First-principles data

Formula	Symmetry	Functional	Heat of formation [eV/atom]
W2AgPt	Pmm2	DFT (PBE)	0.24